DFT results

| Compound | Symmetry | Method | Atomic volume [A^3/atom] |
|---|---|---|---|
| SnTiF8 | Cmmm | PET-MAD-S 1.6+D3(BJ) (machine-learned potential) | 12.5 |